Computed values

InGaZnO4 quenched into the amorphous state at 3 K ps⁻¹, Ga atom (bonded to 4 O; 3.85 Å from the defect) at an O vacancy (charge +2; the missing O was bonded to 1 In, 1 Ga and 2 Zn; nearest metals Zn at 2.1 Å, In at 2.2 Å, Zn at 2.3 Å, Ga at 2.6 Å and Ga at 3.6 Å) | HSE06 on r2SCAN geometries (remark: such values missed their lab check; a learned potential made the glass; includes a lasting rearrangement of the glass) | ⁷¹Ga quadrupole coupling constant (C_Q): -11.0 MHz
amorphous multicomponent oxide with In, Ga and Zn cations in a mole ratio of 2:1:3, Ga atom (bonded to 5 O at 1.87 to 2.08 Å), pristine structure from quench run 1 | HSE06 on r2SCAN geometries (remark: such values missed their lab check; a learned potential made the glass) | ⁷¹Ga quadrupole coupling constant (C_Q): -11.1 MHz
amorphous Ga-Zn oxide (Ga:Zn = 5:1), Ga atom (bonded to 5 O; 3.46 Å from the defect) at an O vacancy holding two H (charge 0; as two H on metals; the missing O was bonded to 2 Ga and 2 Zn; nearest metals Zn at 1.8 Å, Ga at 2.0 Å, Ga at 2.1 Å, Zn at 2.3 Å and Ga at 3.3 Å) | LAK on r2SCAN geometries (remark: such values missed their lab check; a learned potential made the glass) | ⁷¹Ga quadrupole coupling constant (C_Q): -30.6 MHz
amorphous multicomponent oxide with In, Ga and Zn cations in a mole ratio of 1:3:2, Ga atom (bonded to 4 O; 3.50 Å from the defect) at an O vacancy holding two H (charge 0; as two H on metals; the missing O was bonded to 1 Ga and 3 Zn; nearest metals Ga at 1.8 Å, Zn at 2.0 Å, Zn at 2.2 Å, Zn at 2.2 Å and Ga at 3.0 Å) | r²SCAN (remark: such values missed their lab check; a learned potential made the glass) | ⁷¹Ga quadrupole coupling constant (C_Q): -14.0 MHz | η (EFG): 0.73
amorphous multicomponent oxide with In, Ga and Zn cations in a mole ratio of 1:2:1, Ga atom (bonded to 5 O; to 4 O without the defect; 2.33 Å from the defect) at interstitial H (charge -1; as a hydroxyl; nearest metals Ga at 2.3 Å, In at 2.4 Å, Ga at 2.6 Å, Zn at 2.6 Å and In at 2.6 Å) | r²SCAN (remark: such values missed their lab check; a learned potential made the glass; metals trap two of the electrons, and in HSE06 such forms are almost never as stable as charge +1; includes a lasting rearrangement of the glass) | ⁷¹Ga quadrupole coupling constant (C_Q): 15.5 MHz | η (EFG): 0.77
Ga2O3 (amorphous), Ga atom (bonded to 5 O at 1.91 to 1.93 Å), pristine structure from quench run 2 | LAK on r2SCAN geometries (remark: such values missed their lab check; a learned potential made the glass) | ⁷¹Ga quadrupole coupling constant (C_Q): 14.9 MHz
amorphous multicomponent oxide with In, Ga and Zn cations in a mole ratio of 2:2:1, Ga atom (bonded to 5 O at 1.85 to 2.03 Å), pristine structure from quench run 7 | r2SCAN with semicore states (remark: such values missed their lab check; a learned potential made the glass) | ⁷¹Ga quadrupole coupling constant (C_Q): 15.3 MHz
amorphous indium gallium oxide with an atomic In:Ga ratio of 1:1, Ga atom (bonded to 4 O at 1.79 to 1.93 Å), pristine structure from quench run 2 | r²SCAN (remark: such values missed their lab check; a learned potential made the glass) | ⁷¹Ga quadrupole coupling constant (C_Q): 21.9 MHz | η (EFG): 0.27